Computed values

DFT (PBEsol) predicts that the neutral Nb vacancy (VNb) in Ca2 Na3 Nb1 O6 (Fddd) has a change of the net moment by a vacancy of 1 μB.

DFT (r2SCAN) gives the neutral O vacancy (VO) in Co1 O4 Ta1 (I4<sub>1</sub>md) a change of the net moment by a vacancy of 0.00 μB.